DFT results

Compound & System & Theory & Remark & log10 of the ratio of the uptake rate on bare Ge to that on SiO₂ at 400 °C & log10 of the ratio of the uptake rate on bare Ge to that on SiO₂ at 500 °C & log10 of the ratio of the uptake rate on bare Ge to that on SiO₂ at 600 °C \\
\hline
bare Ge(100) in the p(2×2) buckled-dimer reconstruction relative to OH-terminated amorphous SiO₂ (4.1 groups/nm²) & initial uptake of GeCl4 with no inhibitor, gas-phase precursor at a pressure of 10 Pa & transition-state theory on optB88-vdW//r2SCAN+rVV10 (no better than guessing on published processes) & r2SCAN+rVV10 missed its lab check on sticking probabilities; first steps on ideal surfaces, not a film's selectivity; one patch of a glass that a learned potential made; the reference surface relaxed to a lower form; the slab has a lower form; this approach missed its lab check on selectivity; uptake on SiO2 may be too high & 5.2 & 4.6 & 4.0 \\